Calculations on the reaction InMe3 → InMe2* + Me* (dissociative adsorption) on bare HfO2(-111) (monoclinic) (computational cell spanning 1.31 nm^2) with r2SCAN+rVV10 yield a length of the newly formed In–O bond in the product of 2.13 angstrom and a length of the newly formed C–Hf bond in the product of 2.24 angstrom.